crystal, functional, remark, adsorption energy E_ads (negative = bound) [eV], "reaction energy of formation from solid aluminum, gaseous CH4 and gaseous H2 [eV]"
AlH(CH3)2 adsorbed on the Al/Sc-terminated Al3Sc(111) surface, RPBE//rev-vdW-DF2, "the same calculation in rev-vdW-DF2 missed its lab check; some starts fell apart, so it may be short-lived", -0.89, 0.93